Computed values

When thermal ALD of CuAl2 on Al/Cu-terminated θ-CuAl2(101) from [Cu(iPr-amd)]2, then Al(CH3)3, then H2 (doses: 10 Pa for 2 s then 100 Pa for 10 s then 100 Pa for 10 s, with 5 s purges, iPr-amd: N,N'-diisopropylacetamidinate) is calculated with a mean-field microkinetic model on rev-vdW-DF2 (worse than guessing on published processes) (remark: this model missed its lab check; growth from the precursor alone may be false; the precursor already loosens a ligand as it lands; the model has no sink for the precursor's carbon, so any that stays limits growth; saturation is unsure, as dense layers rebuild the surface; self-limited growth, off the film's composition, with solid C favoured; not yet steady), the net GPC (Al, 200 °C) is 0.00 atoms/nm² and the net GPC (Cu, 200 °C) is 0.21 atoms/nm².